Crystal & Space group & Case & Functional & Result & observed \\
\hline
Yb$_2$NiZnSn$_2$ & Pmc2$_1$, #26 & - & DFT-r2SCAN & E$_{form}$ -0.58 eV per atom & - \\
Au$_3$Al$_8$ & Cmmm, #65 & (010) surface, slab: large & RPBE & E$_{ads}$(O) from RPBE -2.19 eV & - \\
Cs2Ba4CuZn4Ge4Si25 & I-4 & (211) surface & DFT-r2SCAN & specific surface energy 0.91 J m-2 & - \\
Ta2NbW6Os & P4/mmm & - & DFT-r2SCAN & cell volume per atom 16.3 Å^3/atom & - \\
LiBiO$_2$(OH)$_2$ & P2$_1$/c, #14 & - & r2SCAN+rVV10 & ρ 6.04 g/cm³; energy relative to the most stable decomposition products 11 meV per atom; cohesive energy per atom 3.80 eV per atom & - \\
Na2ZnTiS4 & I-4 & - & DFT-r2SCAN & ρ 2.49 g/cm³; energy relative to the most stable decomposition products 63 meV per atom; cohesive energy per atom 3.83 eV per atom & - \\
InAlSi$_2$Te$_6$ & I4/mcm, #140 & - & DFT-HSE06 & theoretical minimum vertical gap between the valence and conduction bands 0.80 eV & - \\
antimonselite (antimony triselenide) & - & H$_{i}$ & r2SCAN+rVV10, against HSE06's band edges & donor energy level below the bottom of the conduction band 0.48 eV; acceptor level above the VBM 0.93 eV; deepest defect transition level, from the nearer of the VBM and CBM 0.48 eV; E$_f$(H_i⁺, E$_F$ = E$_{VBM}$) 0.37 eV & - \\
Th$_3$As$_4$ & Pnma, #62 & - & r2SCAN+rVV10 & net spin moment 0.00 μB per atom & - \\
Na2BiScTe4 & P2/m & (10-1) surface & r2SCAN+rVV10 & specific surface energy 0.38 J m-2 & - \\
K$_3$PO$_4$ (potassium phosphate tribasic) & Pnma, #62 & - & DFT-r2SCAN & E$_{form}$ -2.39 eV per atom & formation enthalpy -1950.2 kJ/mol (298.15 K) \\
Sr$_{32}$Ge$_7$RuN$_{32}$ & C2, #5 & (110) surface & DFT-r2SCAN & specific surface energy 0.85 J m-2 & - \\